Computed values

| crystal | space group | case | theory | computed energy band gap [eV] |
|---|---|---|---|---|
| LiAlTe2 | I-42d | (110) surface, 15.7 Å film | r2SCAN | 2.53 |
| (11-20)-oriented rhombohedral Mg<sub>2</sub>Pb<sub>3</sub>S<sub>3</sub>Se<sub>2</sub> surface | R-3m | slab thickness = 4.0 Å | HSE06 | 3.13 |
| Ca4AgCuN2 | Amm2 | (110) surface, 7.1 Å film | HSE06 | 0.00 |
| orthorhombic ordered In<sub>0.75</sub>Al<sub>0.25</sub>P<sub>0.5</sub>As<sub>0.5</sub> | Cmm2 | - | LDA | 0.45 |